Calculated properties

According to r2SCAN-D4/SMD//B3LYP-D4, the combined attack of H3PO4(aq) and H3O⁺(aq) that cleaves the Si–N bond in silicon nitride modeled as the cluster Si(NH2)F2-NHSiH3 (explicit solvation by 3 extra waters, 1 molar etchant in preassociated form, associative channel) (remark: this method missed its lab check; the vibrations don't confirm a saddle) has a Gibbs energy of activation Δ‡G for TS1 measured from the isolated reactants (formation of the Si-O bond, 25 °C) of 22.8 kJ/mol.
At the HSE06 on r2SCAN geometries level, an O atom (bonded to 1 In and 2 Ga at 1.82 to 2.17 Å) in amorphous oxide with a metal composition of In:Ga:Zn = 2:3:1 (defect-free quenched configuration #6) (remark: such values missed their lab check; a learned potential made the glass) shows a NQCC C_Q for ¹⁷O of 5.09 MHz.
At the DFT (r2SCAN) level, an extra O atom in amorphous Zr41Si11N48 (in one cell, at the highest saddle of the easiest endless path, with nearby atoms Zr 2.01, Zr 2.04, Zr 2.14 Å away, without zero-point energy) (remark: not checked against measurements; for H in metallic glasses such barriers are mostly above the measured ones; a learned potential made the glass) shows a permeability activation energy EΦ per atom referenced to ³O2(g) of -2.40 eV.
According to r2SCAN+rVV10, C2H4 on the chlorinated (-111) surface of monoclinic HfO2, carrying 2.3 terminal and 6.9 bridging Cl per nm² (not dissociated, surface concentration 0.76E14 cm-2) has a shortest nonbonded C···Cl distance between adsorbate C and surface Cl of 3.30 angstrom, a maximum change in C–C bond length upon adsorption of 0.001 angstrom and a maximum change in C–H bond length upon adsorption of 0.001 angstrom.
At the r2SCAN on r2SCAN+rVV10 geometries level, one CO2 molecule in amorphous As2Se3 (at one cell's lowest site, centred 2.81 Å from the nearest atom of the undisturbed glass, closest contact O to As 3.11 Å) (remark: not checked against measurements; a learned potential made the glass) shows a solution energy (relative to the free gas, negative if bound) of 0.06 eV.
According to r2SCAN+rVV10, a single Ru adatom on one-layer MoSe2 (remark: this method missed its lab check on metal adatoms) has an E_ads (vs. isolated atom, negative = bound) of -2.456 eV.
According to DFT (r2SCAN), Co diffusion along the Σ13 (320)[001] symmetric tilt grain boundary in fcc Cu (remark: this method missed its lab check) has an Ea along [001], with any defect formation energy included of 0.81 eV.
According to B2GP-PLYP-D3(BJ)//ωB97X-D3(BJ), the gas-phase dissociation VCpF → VCp + F (remark: not checked against measurements) has a D_0 of 6.63 eV.